Sr₃RuMoO₇ (I4mm, tetragonal) by DFT-r2SCAN -> formation energy -2.48 eV/atom
Au4Al (I4/m) by DFT-PBE -> formation energy -0.18 eV/atom
Mn7Ni2Bi8 (P-3m1) by r²SCAN+rVV10 -> formation energy -0.02 eV/atom
LaCuMgS₃ (Cmcm, orthorhombic) by HSEsol -> formation energy -1.67 eV/atom
SrSiO₃ (Pbcm, orthorhombic) by r²SCAN+rVV10 -> formation energy -3.25 eV/atom [measured: SrSiO3 (C2/c): formation enthalpy -390.09 kcal/mol (298 K)]
KCoO₂ (Pna2₁, orthorhombic) by r²SCAN+U -> formation energy -1.41 eV/atom
K₂MnV₂O₇ (C2/m, monoclinic) by r²SCAN+U -> formation energy -2.38 eV/atom
NiTeO3 (Pnma) by r²SCAN+rVV10 -> formation energy -1.16 eV/atom
CsRbF2 (Fd-3m) by DFT-r2SCAN -> formation energy -2.86 eV/atom
chromite (FeCr₂O₄) by DFT-r2SCAN -> formation energy -2.14 eV/atom [measured: formation enthalpy -1444.7 kJ/mol (chromite, 298 K)]
RhSCl (P3̄m1, trigonal) by r²SCAN+rVV10 -> formation energy -0.80 eV/atom
Y₂RhAs (Cmcm, orthorhombic) by DFT-PBE -> formation energy -1.09 eV/atom